{"compound": "O solute at the Σ7(321)[1̄11] STGB of fcc Ir", "system": "most stable site, one solute atom per 0.83 nm²", "method": "DFT (r2SCAN)", "distance between the oxygen solute and its closest iridium neighbor [Å]": 1.97, "Bader charge of the O solute [e]": -0.82, "Voronoi volume of the O solute [Å^3]": 15.1}